We ran r2SCAN meta-GGA on As2 Co2 Cs2 O7 in Cm and found that its theoretical band gap on the k-point mesh, which may exceed the true gap (0 if below 0.1 eV) is 0.76 eV.
We ran PET-OMat-S (machine-learned potential) on Cd3 Hg3 Se8 Zn2 in Cmm2 and found that its cell volume per atom is 29 Å3/atom.